At the HSE06 hybrid DFT level, Na2HgZrO4 (space group #13) shows a volume per atom of 13.3 Å³ per atom.

At the r2SCAN meta-GGA level, VCuSi2 (space group #5) shows a volume per atom of 12.4 Å³ per atom.

At the r2SCAN meta-GGA level, Zr3C (space group #156) shows a volume per atom of 18.9 Å³ per atom.

At the r2SCAN meta-GGA level, TiWB2 (space group #109) shows a volume per atom of 10.2 Å³ per atom.

At the r2SCAN+rVV10 level, CsRbKAuPb3Sn (space group #11) shows a volume per atom of 39.0 Å³ per atom.

At the r2SCAN meta-GGA level, LiCoGe (space group #129) shows a volume per atom of 14.6 Å³ per atom.

At the r2SCAN+rVV10 level, Pt3InAs5 (space group #147) shows a volume per atom of 18.8 Å³ per atom.

According to OFR2, FePd2Se2 (space group #72) has a volume per atom of 15.7 Å³ per atom.

At the r2SCAN meta-GGA level, PbSi6 (space group #164) shows a volume per atom of 22.1 Å³ per atom.

At the r2SCAN+rVV10 level, Cu3AlP2 (space group #160) shows a volume per atom of 15.4 Å³ per atom.

At the r2SCAN+U+rVV10 level, Y2CoSnO6 (space group #14) shows a volume per atom of 11.9 Å³ per atom.

At the r2SCAN+rVV10 level, VTe (space group #194) shows a volume per atom of 23.0 Å³ per atom.

At the r2SCAN meta-GGA level, Li4AlBO2N2 (space group #59) shows a volume per atom of 10.3 Å³ per atom.

According to r2SCAN meta-GGA, Fe6AlGe (space group P4/mmm) has a volume per atom of 12.1 Å³ per atom.

According to r2SCAN+U+rVV10, YFeO2(AsO4) (space group #11) has a volume per atom of 11.8 Å³ per atom.

At the r2SCAN meta-GGA level, V2Sn (space group I4/mmm) shows a volume per atom of 16.4 Å³ per atom.